the Al3PdCo2Zr3(10-10) surface (space group P-62m) (t_film = 18.0 Å) was studied in r2SCAN, where its vacuum work function equals 3.81 eV.

The V_Ba (q = 0) defect (13-fold site) in NiBa4 (space group Fdd2) (30-site supercell) was studied in PBEsol, where its density of states N(E) averaged over approximately E_F ± 0.4 eV equals 1.007 states/eV per atom.

Pb3In3Cu4Ti6 (space group Amm2) was studied in r2SCAN, where its calculated band gap equals 0.00 eV.

The Nb_Sc defect in Sc2C (space group P-3m1) (sublattice concentration 1/18) was studied in r²SCAN+SOC, where its density of states N(E) averaged over approximately E_F ± 0.4 eV equals 0.772 states/eV per atom.

Within WC, the (0001) surface of Ag3Sn (space group P63/mmc) (9.5 Å film) (remark: doubtful: it includes the strain energy of another functional's geometry) is found to have a surface energy per unit area of 0.78 J m⁻².

Within OFR2, the La_Ti defect in Cu3Au-type Ir3Ti (sublattice concentration 1/8) is found to have a ΔE_sub of 3.02 eV.

Within r2SCAN, the BiAgSTe(100) surface (space group P4/nmm) (t_film = 11.7 Å) is found to have a calculated band gap of 0.00 eV.

Ba5Se4Te (space group Immm) was studied in HSE06, where its calculated band gap equals 2.60 eV.

Within HSE12s, the (11-20) surface of WTiSi2C4 (space group P3m1) (4.7 Å film) is found to have a vacuum work function of 4.33 eV.

ZnPbTe2 (space group R3m) was studied in HSE06+D3, where its calculated band gap equals 1.20 eV.

the Mn2TaGe(110) surface (space group Fm-3m) (t_film = 10.4 Å) was studied in PBEsol, where its vacuum work function equals 4.54 eV.

HfSrP2O8 (space group C2/m) was studied in PBEsol0, where its calculated largest spacing between adjacent energy levels near the Fermi level equals 7.287 eV and its calculated electronic gap between occupied and empty levels equals 7.287 eV.

Within r2SCAN, the (10-10) surface of PdNiF6 (space group R-3) (7.1 Å film) is found to have a vacuum work function of 7.73 eV.

BaSbAs2 (space group C2/m) was studied in WC, where its density of states N(E) averaged over approximately E_F ± 0.4 eV equals 0.177 states/eV per atom.

Cu2Co5V (space group I4/mmm) was studied in PBEsol (remark: doubtful), where its mean atomic volume equals 10.7 Å³ per atom.

Within LDA, V2HfSr3O9 (space group P-3m1) is found to have a density of states N(E) averaged over approximately E_F ± 0.4 eV of 0.300 states/eV per atom and a maximum spin magnetic moment on a single atom of 0.001 μB.

In2Te3 (space group C2/m) was studied in LDA (VWN), where its density of states N(E) averaged over approximately E_F ± 0.4 eV equals 0.400 states/eV per atom.

The Bi_P defect in Ru2As3P (space group Pm) (sublattice concentration 1/4) was studied in PBEsol, where its ΔE_sub equals 1.86 eV.

Within PBEsol, the V_P (q = 0) defect (site 1 of 2) in Ga3NPAs (space group P3m1) (48-site supercell) is found to have a calculated electronic gap between occupied and empty levels of 0.000 eV.

Within BEEF-vdW, SnPbMg2Te4 (space group P2/m) is found to have a mean atomic volume of 31.3 Å³ per atom.

Within LDA, the (110) surface of Sr2RuH6 (space group Fm-3m) (10.6 Å film) is found to have a VBM depth below vacuum of 3.88 eV.

Within OFR2, the Pd_Hg defect in metacinnabar (HgS) (sublattice concentration 1/16) (remark: doubtful: the moment doesn't fit the electron count, so bands are partly filled on this k-mesh) is found to have a total magnetic moment per cell of 0.962 μB and a maximum spin magnetic moment on a single atom of 0.419 μB.

Within LDA, Zn3SeTe2 (space group Cc) (remark: doubtful: it includes the strain energy of another functional's geometry) is found to have a formation enthalpy of -0.48 eV atom⁻¹.

Within B1WC, Fe substituting for Al (next to 4 P) in In3Al2NP4 (space group Cm) (1 in 6) (remark: doubtful: the moment doesn't fit the electron count, so bands are partly filled on this k-mesh) is found to have a calculated electronic gap between occupied and empty levels of 0.000 eV, a total magnetic moment per cell of 4.498 μB and a maximum spin magnetic moment on a single atom of 3.586 μB.